Simulation summary

an extra Rh atom in phosphosilicate glass with one P to eight Si (mean over the most stable site of each cell) was studied in r²SCAN+rVV10 on r²SCAN geometries (remark: not checked against measurements; the glass is a bond-switching model), where its (+2/+1) double donor level above the valence band equals 0.85 eV, its (+1/0) donor level above the valence band equals 2.99 eV and its (0/-1) acceptor level above the valence band equals 3.91 eV. Within HSE06 hybrid DFT, the hydrogen–tantalum complex (Hᵢ–Ta(Hf)) in hafnium dioxide [No. 29] (ground-state structure at each charge state q) (remark: the pair may not be bound; not checked against measurements) is found to have a (+2/0) transition level above the valence band of 3.76 eV, a pressure dependence of the (+2/0) level above EV, d(ET − EV)/dP of 0 meV/GPa and a pressure coefficient of the energy separation from the (+2/0) level up to the CBM of 9 meV/GPa. The zirconium–magnesium complex (ZrAl–MgAl) in aluminum nitride (ground-state structure at each charge state q) was studied in HSE06 hybrid DFT (remark: its two charges lie on unlike sites or axes; not checked against measurements), where its (+1/0) donor level above the valence band equals 0.23 eV, its pressure dependence of the (+1/0) level above EV, d(ET − EV)/dP equals -6 meV/GPa and its pressure coefficient of the energy separation from the (+1/0) level up to the CBM equals 50 meV/GPa. W-site Lu in free-standing 2H-WSe₂ single layer was studied in dielectric-dependent range-separated hybrid r²SCAN (remark: such values missed their lab check), where its (-1/-2) double acceptor level above the valence band equals 2.05 eV, its (-1/-2) double acceptor level below the conduction band equals 0.52 eV and its CTL (-1/-2) w.r.t. vacuum equals -3.71 eV. Within G₀W₀@r²SCAN + r²SCAN relaxation energies, interstitial Ta in cubic La2O3 [Ia-3] (remark: a lower state may be missing; spin-orbit coupling matters here, and is left out; less sure for a partly filled d or f shell; r2SCAN misplaces the host's 4f levels; an unsure finite-size correction; a charge may not be stable; the host's gap may be too narrow; not converged with the cell's size; not checked against measurements) is found to have a (+5/+4) transition level above the valence band of 3.41 eV. Copper in an interstitial position (Cuᵢ) in silicon carbodiimide nitride [No. 41] was studied in r²SCAN with HSE06 band edges (remark: a lower state may be missing; less sure for a partly filled d or f shell; the host's gap may be too narrow), where its (+2/+1) double donor level above the valence band equals 0.50 eV, its (+2/+1) double donor level below the conduction band equals 5.27 eV, its (+1/-1) transition level above the valence band equals 3.63 eV and its (+1/-1) transition level below the conduction band equals 2.14 eV. Within HSE06 hybrid DFT, Bi on In's site in InAlP2 [P-4m2] (remark: spin-orbit coupling matters here, and is left out) is found to have a (+2/+1) double donor level above the valence band of 0.45 eV, a (+2/+1) double donor level below the conduction band of 1.81 eV, a (+1/0) donor level above the valence band of 0.95 eV and a (+1/0) donor level below the conduction band of 1.31 eV. Hydrogen in an interstitial position (Hᵢ) in rhombohedral bismuth triselenide [No. 166] was studied in r²SCAN+rVV10 with HSE06 band edges + a hydrogenic model with r²SCAN's band mass (remark: a lower state may be missing; spin-orbit coupling matters here, and is left out; this method missed its lab check), where its (+1/0) donor level above the valence band equals 0.81 eV and its (+1/0) donor level below the conduction band equals 0.00 eV. Within HSE06 hybrid DFT, the gallium–calcium complex (Gaᵢ–Ca(Ga)) in monoclinic gallia (ground-state structure at each charge state q) (remark: not checked against measurements) is found to have a (+2/0) transition level above the valence band of 3.97 eV, a pressure dependence of the (+2/0) level above EV, d(ET − EV)/dP of 41 meV/GPa and a pressure coefficient of the energy separation from the (+2/0) level up to the CBM of 5 meV/GPa. As on B's site in cubic BAs [F-43m] (net spin 1 μB at charge +1 and 0 μB at charge 0) was studied in DD-r²SCAN, where its (+1/0) donor level above the valence band equals 1.28 eV and its (+1/0) donor level below the conduction band equals 0.60 eV. Within DD-RSH-CAM, palladium at the aluminum position (PdAl) in ordered Ga₀.₂₅Al₀.₇₅P [No. 215] (alloy with an ordered atomic arrangement) (remark: less sure for a partly filled d or f shell) is found to have a (+1/0) donor level above the valence band of 0.52 eV, a (+1/0) donor level below the conduction band of 1.94 eV, a (0/-1) acceptor level above the valence band of 1.14 eV, a (0/-1) acceptor level below the conduction band of 1.33 eV, a (-1/-2) double acceptor level above the valence band of 1.96 eV and a (-1/-2) double acceptor level below the conduction band of 0.50 eV. Iridium in an interstitial position (Irᵢ) in α-aluminium oxide [No. 167] (ground-state structure at each charge state q) was studied in r2SCAN meta-GGA (remark: not checked against measurements), where its (+2/+1) double donor level above the valence band equals 3.77 eV, its pressure dependence of the (+2/+1) level above EV, d(ET − EV)/dP equals 7 meV/GPa and its pressure coefficient of the energy separation from the (+2/+1) level up to the CBM equals 43 meV/GPa. Within DD-RSH-CAM, iodine at the tellurium position (ITe) in 2H-molybdenum ditelluride (remark: this method missed its lab check) is found to have a (+1/0) donor level above the valence band of 0.72 eV, a (+1/0) donor level below the conduction band of 0.42 eV, a (0/-1) acceptor level above the valence band of 0.99 eV and a (0/-1) acceptor level below the conduction band of 0.15 eV. Within HSE06 hybrid DFT, iron in an interstitial position (Feᵢ) in ceria (cerium(IV) oxide) (remark: a lower state may be missing; may be too deep; less sure for a partly filled d or f shell; r2SCAN misplaces the host's 4f levels; the host's gap may be too narrow; a less sure level; this method missed its lab check) is found to have a (+1/0) donor level above the valence band of 3.03 eV and a (+1/0) donor level below the conduction band of 0.60 eV. Within DD-RSH-CAM, Cu on Ga's site in Ga7AlAs8 [F-43m] (an ordered alloy, on the 4a site with 4 As neighbours at a mean 2.46 Å) (remark: spin-orbit coupling matters here, and is left out; may be too deep; less sure for a partly filled d or f shell; this method missed its lab check) is found to have a (-1/-2) double acceptor level above the valence band of 0.96 eV and a (-1/-2) double acceptor level below the conduction band of 0.75 eV. Silver at the titanium position (AgTi) in PZT 50/50 [No. 160] was studied in HSE06 hybrid DFT (remark: less sure for a partly filled d or f shell; a charge may not be stable; the host's gap is unsure), where its (0/-1) acceptor level above the valence band equals 0.42 eV, its (0/-1) acceptor level below the conduction band equals 3.50 eV, its (-1/-2) double acceptor level above the valence band equals 1.08 eV, its (-1/-2) double acceptor level below the conduction band equals 2.84 eV, its (-2/-3) triple acceptor level above the valence band equals 1.28 eV and its (-2/-3) triple acceptor level below the conduction band equals 2.63 eV. Within HSE06 hybrid DFT, hydrogen in an interstitial position (Hᵢ) in zinc blende ZnS [No. 216] (net magnetization 0 μB (q = +1), 1 μB (q = 0)) (remark: one charge is never the lowest (negative U)) is found to have a (+1/0) donor level above the valence band of 2.73 eV and a (+1/0) donor level below the conduction band of 0.65 eV. Within HSE06 hybrid DFT, manganese at the zirconium position (MnZr) in ordered Hf₀.₅Zr₀.₅O₂ [No. 4] (alloy with an ordered atomic arrangement) (remark: less sure for a partly filled d or f shell; the host's gap may be too narrow; this method missed its lab check) is found to have a (+1/0) donor level above the valence band of 0.87 eV, a (+1/0) donor level below the conduction band of 4.87 eV, a (0/-1) acceptor level above the valence band of 1.79 eV, a (0/-1) acceptor level below the conduction band of 3.95 eV, a (-1/-2) double acceptor level above the valence band of 2.70 eV and a (-1/-2) double acceptor level below the conduction band of 3.04 eV. Within HSEsol, the gallium–carbon complex (GaAs–CAs) in gallium(III) arsenide (ground-state structure at each charge state q) (remark: the spin is unsure) is found to have a (0/-1) acceptor level above the valence band of 0.31 eV, a pressure dependence of the (0/-1) level above EV, d(ET − EV)/dP of -9 meV/GPa and a pressure coefficient of the energy separation from the (0/-1) level up to the CBM of 119 meV/GPa. Within DD-r²SCAN, the copper–gallium complex (Cuᵢ–Ga(Si)) in low quartz (silicon dioxide) (ground-state structure at each charge state q) (remark: not checked against measurements) is found to have a (+1/0) donor level above the valence band of 4.88 eV, a pressure dependence of the (+1/0) level above EV, d(ET − EV)/dP of 39 meV/GPa and a pressure coefficient of the energy separation from the (+1/0) level up to the CBM of 90 meV/GPa. The hydrogen–magnesium complex (Hᵢ–Mg(Si)) in 4H-silicon carbide (Si_k site, net magnetic moment 1 μB when the charge is 0 and 0 μB when it is -1) was studied in HSE06 hybrid DFT, where its (0/-1) acceptor level above the valence band equals 0.65 eV and its (0/-1) acceptor level below the conduction band equals 2.49 eV. Within dielectric-dependent range-separated hybrid r²SCAN, isolated Cr adatom on an unsupported 1T-SnS₂ monolayer (remark: at one charge the adatom has sunk in, nearly as a split interstitial; such values missed their lab check) is found to have a (+2/+1) double donor level above the valence band of 0.92 eV, a (+2/+1) double donor level below the conduction band of 2.66 eV and a CTL (+2/+1) w.r.t. vacuum of -7.10 eV. Cr on Al's site in Al7BN8 [Cm] (an ordered alloy, on the 4b site with 4 N neighbours at a mean 1.90 Å) was studied in r²SCAN with HSE06 band edges (remark: less sure for a partly filled d or f shell; the host's gap may be too narrow; this method missed its lab check), where its (+2/+1) double donor level above the valence band equals 1.24 eV, its (+2/+1) double donor level below the conduction band equals 3.84 eV, its (+1/0) donor level above the valence band equals 2.80 eV, its (+1/0) donor level below the conduction band equals 2.28 eV, its (0/-1) acceptor level above the valence band equals 3.60 eV and its (0/-1) acceptor level below the conduction band equals 1.49 eV. The antimony–arsenic complex (SbSi–AsSi) in silicon (net magnetization 0 μB (q = +2), 1 μB (q = +1)) was studied in HSE06 hybrid DFT (remark: the pair isn't bound at some charges), where its (+2/+1) double donor level above the valence band equals 0.78 eV and its (+2/+1) double donor level below the conduction band equals 0.36 eV. Nickel at the magnesium position (NiMg) in magnesia (net magnetization 2 μB (q = 0), 1 μB (q = -1)) was studied in HISS (remark: this method missed its lab check), where its (0/-1) acceptor level above the valence band equals 6.07 eV and its (0/-1) acceptor level below the conduction band equals 1.74 eV. Rhenium at the scandium position (ReSc) in cubic scandium(III) oxide [No. 206] (site 8a, first coordination shell 6 × O, average site–O distance 2.12 Å) was studied in HSE06 hybrid DFT (remark: spin-orbit coupling matters here, and is left out; less sure for a partly filled d or f shell; a charge may not be stable; the host's gap may be too narrow), where its (0/-1) acceptor level above the valence band equals 5.25 eV, its (0/-1) acceptor level below the conduction band equals 0.46 eV, its (-1/-2) double acceptor level above the valence band equals 5.42 eV and its (-1/-2) double acceptor level below the conduction band equals 0.30 eV. Within HISS, nickel at the yttrium position (NiY) in cubic yttrium(III) oxide [No. 206] (6-fold O-coordinated Y site, mean distance 2.28 Å, total magnetic moment 0 μB for q = +1 and 1 μB for q = 0) (remark: this method missed its lab check) is found to have a (+1/0) donor level above the valence band of 1.24 eV and a (+1/0) donor level below the conduction band of 5.18 eV. The lithium–lithium complex (Liᵢ–Li(Ga)) in gallium(III) nitride (ground-state structure at each charge state q) was studied in HSE06 hybrid DFT (remark: not checked against measurements), where its (0/-1) acceptor level above the valence band equals 0.60 eV, its pressure dependence of the (0/-1) level above EV, d(ET − EV)/dP equals -12 meV/GPa and its pressure coefficient of the energy separation from the (0/-1) level up to the CBM equals 50 meV/GPa. Cerium at the aluminum position (CeAl) in YAG (yttrium aluminum garnet) [No. 230] (site 16a, first coordination shell 6 × O, average site–O distance 1.92 Å) was studied in HSE06 hybrid DFT (remark: less sure for a partly filled d or f shell; the host's gap may be too narrow; not checked against measurements), where its (+1/0) donor level above the valence band equals 3.75 eV and its (+1/0) donor level below the conduction band equals 2.53 eV. Within DD-PBE0 on r²SCAN geometries, an extra Rh atom in amorphous Si4O5N2 (mean over cells' lowest sites) (remark: not checked against measurements; a learned potential made the glass) is found to have a (+1/0) donor level above the valence band of 3.13 eV and a (0/-1) acceptor level above the valence band of 4.82 eV. Within r²SCAN+rVV10 with HSE06 band edges, interstitial W in MgZnSe2 [P-4m2] (an ordered alloy) (remark: a lower state may be missing; spin-orbit coupling matters here, and is left out; less sure for a partly filled d or f shell; a charge may not be stable; the host's gap may be too narrow) is found to have a (+1/0) donor level above the valence band of 2.56 eV, a (+1/0) donor level below the conduction band of 0.38 eV, a (0/-1) acceptor level above the valence band of 2.80 eV and a (0/-1) acceptor level below the conduction band of 0.14 eV. Yttrium at the magnesium position (YMg) in ordered Mg₀.₁₂₅Zn₀.₈₇₅Se [No. 216] (alloy with an ordered atomic arrangement) was studied in HSE06 + a hydrogenic model with r²SCAN's band mass (remark: the host's gap may be too narrow; this method missed its lab check), where its (+1/0) donor level above the valence band equals 2.47 eV and its (+1/0) donor level below the conduction band equals 0.02 eV.